DFT results

Calculations on ZrHfO<sub>4</sub> (Pc) (constrained to the HfTiO<sub>4</sub> lattice) with DFT-PBE yield a computed E<sub>g</sub> of 4.02 eV.